DFT results

PdCoO2 (01-15) (R-3m)/CaTe (100) (Fm-3m)
functional: r2SCAN+rVV10
remark: this method failed a lab check: work of separation
work of separation: 1.43 J/m²

F-43m CdS(110) on I-42d CdSnP2(110)
functional: r2SCAN+rVV10
remark: not checked against measurements
valence offset (film less substrate): -0.84 eV
conduction offset (film less substrate): -0.16 eV